Computed values

crystal, symmetry, method, elastic shear modulus [GPa], elastic modulus [GPa], Poisson's ratio ν, ρ [g/cm^3], bulk modulus [GPa], universal elastic anisotropy index
Na4PuMo4O16, #88, DFT-r2SCAN, 20.0, 52.5, 0.31, 4.33, 46.7, 0.24
LaNi4B4, P42/n, DFT-r2SCAN, 79.1, 209, 0.32, 7.05, 192, 0.31
LaRh3B2, P6/mmm, DFT-r2SCAN, 96.7, 252, 0.30, 9.52, 209, 0.63
Sr5Ir2Zn5, #12, DFT-r2SCAN, 18.7, 47.2, 0.26, 5.86, 32.6, 0.29
PtGa, P213, DFT-r2SCAN, 62.4, 169, 0.35, 14.8, 192, 0.00
Hf4AuInN2, P-6m2, DFT-r2SCAN, 96.6, 244, 0.26, 13.4, 171, 0.02
MgZnGaAl2, #107, DFT-r2SCAN, 42.0, 106, 0.26, 3.94, 72.1, 1.0
HgZn2S3, #43, DFT-r2SCAN, 27.1, 72.0, 0.33, 5.51, 71.0, 0.98